{"compound": "cadmium lead sulfide (CdPb4S5)", "space_group": "I4/mmm", "system": "+2% axial strain in the [100] direction", "method": "evGW@r²SCAN", "calculated minimum direct band gap [eV]": 1.327}
{"compound": "C6Cl6", "space_group": "P21/c", "system": "+1% biaxial strain in the (100) plane, other dimensions held", "method": "rVV10", "remark": "doubtful", "harmonic mean of the directional hole effective masses [mₑ]": 3.059}
{"compound": "MgZnNa4Si2Se8", "space_group": "Amm2", "system": "2 GPa", "method": "DFT-PBEsol", "cell volume per atom [A^3/atom]": 25.2}
{"compound": "barium yttrium oxide (Ba2Y2O5)", "space_group": "C2/m", "method": "MACE-MPA-0 (machine-learned potential)", "B0 [GPa]": 97}